* brookite TiO2 (space group Pbca), (010) surface, 13.8 Å film: hybrid DFT (HSE06) CBM depth below vacuum 5.09 eV; vs lab value: TiO2 (phase not stated): electron affinity = 4.2 eV (approximate, solar cell photoanode)
* CuLi<sub>4</sub>NBr<sub>2</sub>(100) surface (space group Immm), t<sub>film</sub> = 9.1 Å: HISS+SOC CBM depth below vacuum 2.69 eV